DFT results

compound; symmetry; functional; formation enthalpy [eV per atom]
calcite lutetium borate; -; DFT-HSE06; -3.2
HfTi2SnC4; P3m1; DFT-r2SCAN; -0.2